Calculated properties

At the PBEsol level, TlBeCl3 (C2/m, monoclinic) shows a wavenumber of the lowest-lying optical phonon at the Brillouin zone centre (negative if imaginary) of 27.23 cm^-1.

According to MACE-MPA-0 (machine-learned potential), PdRh2Ru (R-3m, rhombohedral) has a wavenumber of the lowest-lying optical phonon at the Brillouin zone centre (negative if imaginary) of 79.41 cm^-1.

At the SevenNet-0 (machine-learned potential) level, In8Ag3Au (Pm-3m, cubic) shows a wavenumber of the lowest-lying optical phonon at the Brillouin zone centre (negative if imaginary) of 30.26 cm^-1.

At the EAM (force field) level, Ta2Pt (I4/mcm) shows a wavenumber of the lowest-lying optical phonon at the Brillouin zone centre (negative if imaginary) of 51.89 cm^-1.

At the PBEsol level, GaTa4B (P4/mcc, tetragonal) shows a wavenumber of the lowest-lying optical phonon at the Brillouin zone centre (negative if imaginary) of 84.18 cm^-1.

At the PET-MAD-S 1.6 (machine-learned potential) level, NbMoN2 (P63/mmc) shows a wavenumber of the lowest-lying optical phonon at the Brillouin zone centre (negative if imaginary) of 128.5 cm^-1.

At the PET-OMat-S (machine-learned potential) level, Hg3SSe2 (Cc) shows a wavenumber of the lowest-lying optical phonon at the Brillouin zone centre (negative if imaginary) of 22.82 cm^-1.

At the r²SCAN level, FeRhNi2 (I4/mmm) shows a wavenumber of the lowest-lying optical phonon at the Brillouin zone centre (negative if imaginary) of 177.4 cm^-1.

According to PBEsol, Nb2ZrHfSi2 (I4mm, tetragonal) has a wavenumber of the lowest-lying optical phonon at the Brillouin zone centre (negative if imaginary) of 113.7 cm^-1.

At the PET-OMat-S (machine-learned potential) level, NbNiP2 (P63/mmc, hexagonal) shows a wavenumber of the lowest-lying optical phonon at the Brillouin zone centre (negative if imaginary) of 113.8 cm^-1.

According to rVV10, Hf3Ta2Se10 (C2/m) has a wavenumber of the lowest-lying optical phonon at the Brillouin zone centre (negative if imaginary) of 32.73 cm^-1.

At the PET-OMat-S (machine-learned potential) level, Co2Sb3 (R-3c, rhombohedral) shows a wavenumber of the lowest-lying optical phonon at the Brillouin zone centre (negative if imaginary) of 70.27 cm^-1.